A surface Zr atom (bonded to 6 O, and to Cl of the adsorbate; 1.3 Å below the adsorbate-free surface's top heavy atom; one of 4 alike) beside reacted SiCl4 (split into Cl3Si (on O and Zr) and Cl (on Zr)) on clean (-111)-oriented monoclinic ZrO2 surface (adsorbed at a surface density of 0.75 × 10¹⁴ per cm²) was studied in r2SCAN+rVV10 (remark: other products may be lower), where its shortest Zr–O bond length equals 2.06 Å, its distance from Zr to its farthest bonded O neighbor equals 2.22 Å and its Zr–Cl(ads) bond length equals 2.62 Å.